First-principles data

Within TPSS, trigonal Sn3SiGe5C9 in P31m, trigonal (remark: doubtful: it includes the strain energy of another functional's geometry) is found to have an E_mix (ref. SnSi2C3 and SnGe2C3, both P3m1) of -1.165 meV atom⁻¹.